First-principles data

Within r2SCAN, D019 MgCd<sub>3</sub> is found to have a lightness (L*) of 95, an a* of 0.00, a b* value of -1 and a CIELAB chroma C* of 1.

the Co-Ni-Pt compound CoNi<sub>2</sub>Pt<sub>6</sub> in P-1, no. 2 was studied in r2SCAN, where its calculated E<sub>gap</sub> with SO coupling equals 0.00 eV.

Within r2SCAN shifted to the HSE06 gap, sodium tantalum fluoride (Na<sub>3</sub>TaF<sub>8</sub>) in C2/c, no. 15 is found to have a direct optical absorption onset E<sub>onset</sub> at 1 μm⁻¹ of 7.58 eV, a calculated absorption onset energy minus bandgap of 0.33 eV, a direct optical absorption onset E<sub>onset</sub> at 10 μm⁻¹ of 8.35 eV, an α<sub>dir</sub>(589 nm) of 0.00 per μm and an ideal PCE at 0.5 μm absorber thickness (direct transitions only) of 0.0 %.

Within r2SCAN, Li5Au5Ge2 in R-3m is found to have a spectral width of the hyperbolic regime of 0.00 eV and a mean imaginary dielectric constant ε₂ due to interband transitions at wavelengths of 800 to 2500 nm of 31.

Within r2SCAN, Zr4IrAl in I422 is found to have an unscreened Drude plasma energy of 2.75 eV, a lowest principal unscreened plasma frequency of 1.74 eV, a ħω of the lowest plasmon of 16.93 eV, a localised surface plasmon Q factor (−ε<sub>1</sub>/ε<sub>2</sub>) for 633 nm light of 0.27, a solar energy absorption of an opaque layer of 36 % and a visible light transmittance of a 10 nm film of 24 %.

LaNiAuSn2 in P4/nmm was studied in r2SCAN, where its 5d-projected electron count per La site in the occupied bands equals 2.3, its centroid of the occupied La 5d PDOS (E<sub>F</sub> = 0) equals -2.41 eV, its 4f-projected electron count per La site in the occupied bands equals 0.2, its centroid of the occupied La 4f PDOS (E<sub>F</sub> = 0) equals -1.68 eV, its 3d-projected electron count per Ni site in the occupied bands equals 8.9 and its centroid of the occupied Ni 3d PDOS (E<sub>F</sub> = 0) equals -1.95 eV.

the Hf-Fe-Al compound Hf<sub>2</sub>FeAl<sub>3</sub> in R-3m, no. 166 was studied in r2SCAN, where its mean imaginary dielectric constant ε₂ due to interband transitions at wavelengths of 800 to 2500 nm equals 32.

Within r2SCAN, strontium gold germanide (SrAu<sub>2</sub>Ge) in Cmcm, no. 63 is found to have a DOS at the Fermi level of 0.35 per eV per atom.

Within r2SCAN, magnesium scandium gallium sulfide (MgScGaS<sub>4</sub>) in Pnma, no. 62 is found to have a ratio of bulk modulus to shear modulus of 1.94, a longitudinal wave velocity of 5.98 km s⁻¹, a speed of sound (transverse waves) of 3.31 km s⁻¹, a v<sub>m</sub> of 3.69 km s⁻¹, a T<sub>D</sub> of 399 K and a κ<sub>L</sub>,min of 0.93 W m⁻¹ K⁻¹.

Within r2SCAN, Cu3Zn2Al in Cmmm is found to have an elastic stiffness C44 of 109 GPa, an elastic stiffness C55 of 110 GPa and an elastic stiffness C66 of 21.2 GPa.

BaSn2O3 in Pca21 was studied in r2SCAN+rVV10 shifted to the HSE06 gap, where its calculated absorption onset energy minus bandgap equals 0.11 eV, its direct optical absorption onset E<sub>onset</sub> at 10 μm⁻¹ equals 2.44 eV, its α<sub>dir</sub>(589 nm) equals 5.4 per μm and its ideal PCE at 0.5 μm absorber thickness (direct transitions only) equals 21.9 %.

lithium scandium uranium selenide (LiScUSe<sub>4</sub>) in Imma, no. 74 was studied in r2SCAN+rVV10, where its lithium electric field gradient (V<sub>zz</sub>) equals -0.038 ×10²¹ V/m², its Li-site field-gradient asymmetry parameter equals 0.46, its magnitude of C<sub>Q</sub>(Li) equals 0.037 MHz, its highest ν<sub>NQR</sub>(Li) equals 0.019 MHz, its scandium electric field gradient (V<sub>zz</sub>) equals 0.37 ×10²¹ V/m² and its Sc-site field-gradient asymmetry parameter equals 0.37.

Within r2SCAN, the Zr-V-Fe compound Zr<sub>3</sub>VFe<sub>4</sub> in P4/mmm, no. 123 is found to have a plasma energy ħω_p of 4.78 eV, an rms Fermi velocity ⟨v_F²⟩^(1/2) of 4.41 ×10⁵ m/s, a product of electrical resistivity ρ and carrier mean free path λ of 10.4 ×10⁻¹⁶ Ω m², a min. plasma freq. of 4.09 eV, a maximum Drude plasma frequency of 5.09 eV and a figure of merit ρλ along the optimal transport axis of 9.11 ×10⁻¹⁶ Ω m².

the Ho-Rh-Sn compound Ho<sub>2</sub>Rh<sub>3</sub>Sn<sub>5</sub> in Cmc2<sub>1</sub>, no. 36 was studied in r2SCAN, where its elastic stiffness C44 equals 37.8 GPa, its elastic stiffness C55 equals 54.7 GPa and its elastic stiffness C66 equals 46.6 GPa.

ZrSn(BO<sub>3</sub>)<sub>2</sub> in R-3, no. 148 was studied in r2SCAN, where its 4d-projected electron count per Zr site in the occupied bands equals 1.7, its mean energy of the filled zirconium 4d states measured from the valence band edge equals -4.70 eV, its 5s-projected electron count per Sn site in the occupied bands equals 1.9, its mean energy of the filled tin 5s states measured from the valence band edge equals -3.70 eV, its 5p-projected electron count per Sn site in the occupied bands equals 0.8 and its mean energy of the filled tin 5p states measured from the valence band edge equals -4.06 eV.

Within r2SCAN+rVV10, Ga<sub>2</sub>TeSe<sub>2</sub> in I4<sub>1</sub>md, no. 109 is found to have a mean energy of the filled tellurium 5p states measured from the valence band edge of -1.53 eV, a 4p-projected electron count per Se site in the occupied bands of 4.4 and a mean energy of the filled selenium 4p states measured from the valence band edge of -2.79 eV.

C<sub>12</sub>H<sub>12</sub>Cl<sub>2</sub>N<sub>2</sub>O<sub>3</sub> in P-1, no. 2 was studied in r2SCAN+rVV10, where its calculated smallest valence-to-conduction band separation at the same k-point equals 2.36 eV.

Within r2SCAN+rVV10, C<sub>16</sub>H<sub>12</sub>CdO<sub>5</sub> in P2/c, no. 13 is found to have a calculated smallest valence-to-conduction band separation at the same k-point of 2.08 eV.

Within r2SCAN, Li<sub>2</sub>BaGeSeS<sub>3</sub> in Cm, no. 8 is found to have a ΔE<sub>f</sub> of -1.42 eV per atom.

thallium copper titanium telluride (TlCuTiTe<sub>3</sub>) in P2<sub>1</sub>/m, no. 11 was studied in r2SCAN+rVV10, where its elastic stiffness C46 equals -2.5 GPa.

thorium plutonium carbide (ThPu<sub>2</sub>C<sub>2</sub>) in R-3m, no. 166 was studied in r2SCAN, where its mean imaginary dielectric constant ε₂ due to interband transitions at wavelengths of 800 to 2500 nm equals 28.

the Hf-Co-Pd compound HfCo<sub>2</sub>Pd in P4/mmm, no. 123 was studied in r2SCAN, where its smallest cobalt–cobalt separation d<sub>min</sub> equals 2.69 angstrom and its d<sub>NN</sub>(Hf–Pd) equals 2.69 angstrom.

the Ag-Al-Sn compound Ag<sub>12</sub>AlSn<sub>3</sub> in P4/mmm, no. 123 was studied in r2SCAN, where its plasma energy ħω_p equals 6.98 eV, its rms Fermi velocity ⟨v_F²⟩^(1/2) equals 10.6 ×10⁵ m/s, its product of electrical resistivity ρ and carrier mean free path λ equals 11.2 ×10⁻¹⁶ Ω m², its min. plasma freq. equals 6.27 eV, its maximum Drude plasma frequency equals 7.30 eV and its figure of merit ρλ along the optimal transport axis equals 10.4 ×10⁻¹⁶ Ω m².

Within r2SCAN, the Sr-Ir-Pt-Ga compound Sr<sub>2</sub>IrPtGa<sub>4</sub> in Amm2, no. 38 is found to have an average volume per atom of 21.6 Å³/atom.